(0 1 0) NiCoGe$_2$ surface [Pmc2$_1$], 11.9 Å thick layer
functional: DFT (LDA)
surface energy γ: 2.32 J/m2

TiVCN [P4/mmm], (110) surface, 10.4 Å film
functional: DFT-r2SCAN
surface energy γ: 1.47 J/m2

(1 0 0) MoW$_2$Nb$_2$ surface [C2/m], 12.9 Å thick layer
functional: PET-MAD-S 1.6 (machine-learned potential)
surface energy γ: 2.85 J/m2

(1 0 1) CuAl2-type NiTa$_2$ surface [I4/mcm], 9.4 Å thick layer
functional: PET-MAD-S 1.6 (machine-learned potential)
surface energy γ: 3.00 J/m2

KCu3S2 [C2/m], (100) surface, 13.2 Å film
functional: PET-OMAD-S (machine-learned potential)
surface energy γ: 0.43 J/m2

AlBNSb [P3m1], (11-20) surface, 5.1 Å film
functional: PET-OMat-S (machine-learned potential)
surface energy γ: 0.42 J/m2

(11$\bar{2}$0) AlGa$_2$PAs$_2$ surface [P3m1], 8.0 Å thick layer
functional: DFT-PBEsol
surface energy γ: 0.75 J/m2

(0001) beta-Sn$_3$N$_4$ surface [P6$_3$/m], 5.2 Å thick layer
functional: DFT-r2SCAN
surface energy γ: 1.85 J/m2

(1 0 0) D022 Pd$_3$Ta surface, 7.9 Å thick layer
functional: SevenNet-0 (machine-learned potential)
surface energy γ: 1.52 J/m2

monoclinic HfO2 [P21/c], (001) surface, 7.8 Å film
functional: DFT (LDA)
remark: doubtful: it includes the strain energy of another functional's geometry
surface energy γ: 1.89 J/m2

(0 1 0) Mo$_3$NbTaTi surface [Cmm2], 9.1 Å thick layer
functional: DFT (LDA)
surface energy γ: 2.69 J/m2

(0 1 0) ordered In$_{0.8}$Ga$_{0.2}$As$_{0.4}$Sb$_{0.6}$ surface [Cm], 4.4 Å thick layer
functional: r2SCAN+D3(BJ)-ATM
remark: doubtful: it includes the strain energy of another functional's geometry
surface energy γ: 0.47 J/m2

karrooite (Ti$_2$MgO$_5$), (0 0 1) face, 15.0 Å thick layer
functional: revTPSS
remark: doubtful: it includes the strain energy of another functional's geometry
surface energy γ: 1.28 J/m2

(0001) hexagonal Lu$_2$O$_3$ surface, 11.4 Å thick layer
functional: DFT-PBEsol
surface energy γ: 0.87 J/m2

CdHgZnTe3 [Imm2], (010) surface, 9.2 Å film
functional: DFT-PBE
surface energy γ: 0.17 J/m2

LaY2 [P-6m2], (11-20) surface, 5.4 Å film
functional: PET-OMat-S (machine-learned potential)
surface energy γ: 0.84 J/m2

(11$\bar{2}$0) Al$_2$InN$_2$As surface [P3m1], 7.0 Å thick layer
functional: SevenNet-l3i5 (machine-learned potential)
surface energy γ: 0.47 J/m2

(0 1 0) MnNa$_2$Cl$_4$ surface [Pbam], 11.8 Å thick layer
functional: BLYP
remark: doubtful: it includes the strain energy of another functional's geometry
surface energy γ: 0.23 J/m2

(1 1 0) Al$_3$Ni$_2$Co surface [P4/mmm], 6.0 Å thick layer
functional: DFT-PBEsol
surface energy γ: 2.01 J/m2

(11$\bar{2}$0) Al$_3$AuCo surface [P3m1], 8.2 Å thick layer
functional: PET-OMat-S (machine-learned potential)
surface energy γ: 1.31 J/m2

(1 0 0) ordered Ga$_{0.8}$Al$_{0.2}$P surface [Imm2], 5.8 Å thick layer
functional: DFT-PBEsol
remark: doubtful: it includes the strain energy of another functional's geometry
surface energy γ: 0.96 J/m2

(11$\bar{2}$0) ordered AlP$_{0.5}$Sb$_{0.5}$ surface [R3m], 12.4 Å thick layer
functional: MACE-MPA-0 (machine-learned potential)
surface energy γ: 0.49 J/m2

wurtzite AlN [P63mc], (10-10) surface, 8.1 Å film
functional: DFT-PBEsol
remark: doubtful: it includes the strain energy of another functional's geometry
surface energy γ: 2.25 J/m2

(0001) α-Ti surface [P6$_3$/mmc], 6.9 Å thick layer
functional: DFT-PBE
remark: doubtful: it includes the strain energy of another functional's geometry
surface energy γ: 2.03 J/m2
lab value: Ti (P63/mmc): mean surface energy 1.7 J/m²

(1 1 0) AuCoFe$_2$ surface [Pmmm], 4.3 Å thick layer
functional: PET-OMat-S (machine-learned potential)
surface energy γ: 1.48 J/m2

T′-La2CuO4 [I4/mmm], (100) surface, 4.0 Å film
functional: PET-OMat-S (machine-learned potential)
surface energy γ: 0.88 J/m2

MgSiN2 [R-3m], (11-20) surface, 8.5 Å film
functional: DFT-r2SCAN
surface energy γ: 2.20 J/m2

(1 1 0) SrB$_6$ surface [Pm$\bar{3}$m], 8.9 Å thick layer
functional: SevenNet-0+D3(BJ) (machine-learned potential)
surface energy γ: 2.64 J/m2

(0 0 1) Fe$_6$Mn surface [C2/m], 14.4 Å thick layer
functional: MACE-MPA-0 (machine-learned potential)
surface energy γ: 2.81 J/m2

Ru2CoCuAl2 [Cmmm], (100) surface, 8.2 Å film
functional: DFT-PBE
surface energy γ: 2.12 J/m2

(0 1 0) ordered PbS$_{0.2}$Se$_{0.4}$Te$_{0.4}$ surface [R3m], 4.4 Å thick layer
functional: DFT (LDA)
remark: doubtful: it includes the strain energy of another functional's geometry
surface energy γ: 0.33 J/m2

W2Ag [P-3m1], (11-20) surface, 9.3 Å film
functional: SevenNet-l3i5 (machine-learned potential)
surface energy γ: 2.90 J/m2